Compound, Symmetry, Case, Method, Remark, Result
double perovskite IrLuBa2O6, -, -, PBEsol, -, DOS within ~0.4 eV of E_F 0.409 states/eV per atom; degree of spin polarisation around E_F -30.01 %; maximum site-projected spin moment 0.896 μB
NiIrO4, -, "(010) film, film thickness ca. 12 Å, Miller indices {110} in the underlying tetragonal lattice, C substitution at the outermost O positions", r2SCAN, doubtful: the cell isn't fully relaxed, theoretical VBM–CBM gap 0.00 eV
PdAgS4, P2/c, "(010) surface, 11.6 Å film", r2SCAN, -, γ_surf 0.23 J/m^2
La8GeSe7, I4/mmm, "neutral H interstitial, cell size N_atoms = 32", SG4, -, DOS within ~0.4 eV of E_F 0.524 states/eV per atom
Sn2NiCu3Ag2, Pm, "neutral Ag-site vacancy (next to 2 Ag, 4 Cu, 2 Ni and 4 Sn), 32-atom supercell, elemental reference states", HSE06, doubtful: it includes the strain energy of another functional's geometry, defect formation energy 0.32 eV
NbVO5, P4/nmm, -, LDA, doubtful, electron band mass 0.91 m₀
Cu2InAlTe4, I-4, "(100) surface, 15.2 Å film", HSE06, -, mean nearest-neighbour (NN) spacing 2.624 Å; slab thickness between the outermost nuclei 15.17 Å; shortest interatomic distance d_min 2.529 Å
Cu4TiTe4, I-42m, -, PET-OMat-S (machine-learned potential), -, G_H 24.37 GPa; Young's modulus (Voigt–Reuss–Hill average) 63.25 GPa; c11 75.03 GPa; c12 37.32 GPa; c13 41.02 GPa; c33 81.33 GPa
Sn5Te7, P-3m1, "Sb substituting for Sn (site 2 of 3), 1 in 15", HSE06, -, DOS within ~0.4 eV of E_F 0.432 states/eV per atom
Fr2WBr6, Fm-3m, "(111) surface, 12.3 Å film", PET-MAD-S 1.6 (machine-learned potential), -, γ_surf 0.13 J/m^2
Ti2TaNbN4, I4/mmm, "(100) surface, 6.5 Å film", MACE-MPA-0 (machine-learned potential), -, γ_surf 1.11 J/m^2
Nb2Al3, C2/m, "(110) surface, 9.7 Å film", r2SCAN, -, DOS within ~0.2 eV of E_F 0.543 states/eV per atom